H-terminated Si(100)-(2×1) (one H per dimer atom) vs. a-SiO2 (4.1 OH/nm²), initial uptake of HfCl4 after the inhibitor trimethoxy(propyl)silane (100 Pa; a layer with a one-molecule gap in each cell wherever it stays), p_precursor = 10 Pa by transition-state theory on ωB97M-V//r2SCAN+rVV10 (no better than guessing on published processes) (remark: r2SCAN+rVV10 missed its lab check on sticking probabilities; first steps on ideal surfaces, not a film's selectivity; one patch of a glass that a learned potential made; the limits are for a further step that takes 1 s or no time; the slab has a lower form; this approach missed its lab check on selectivity) -> lower bound on log10 of the ratio of the uptake rate on H-terminated Si to that on SiO2 at 150 °C -20.3, lower bound on log10 of the ratio of the uptake rate on H-terminated Si to that on SiO2 at 250 °C -17.3, lower bound on log10 of the ratio of the uptake rate on H-terminated Si to that on SiO2 at 350 °C -15.1, upper limit of log10 selectivity (ratio of uptake rates) for H-terminated Si over SiO2 at 150 °C -13.4, upper limit of log10 selectivity (ratio of uptake rates) for H-terminated Si over SiO2 at 250 °C -11.7, upper limit of log10 selectivity (ratio of uptake rates) for H-terminated Si over SiO2 at 350 °C -10.5